{"formula": "Sc2C", "sg": "P-3m1", "case": "Au incorporated on the Sc sublattice, 1 in 18", "xc": "r²SCAN", "near-Fermi-level density of states (DOS, window half-width ≈ 0.4 eV) [states/eV per atom]": 0.646}
{"formula": "Ta5Si3N", "sg": "P63/mcm", "xc": "SCAN+rVV10", "near-Fermi-level density of states (DOS, window half-width ≈ 0.4 eV) [states/eV per atom]": 0.349}